compound & symmetry & method & remark & ΔH$_{mix}$ relative to InAl$_4$Sb$_5$ (Imm2) and InGa$_4$Sb$_5$ (Imm2) [meV/atom] \\
\hline
InAlGa3Sb5 & Cm & r2SCAN+D4 & doubtful: it includes the strain energy of another functional's geometry & 2.662 \\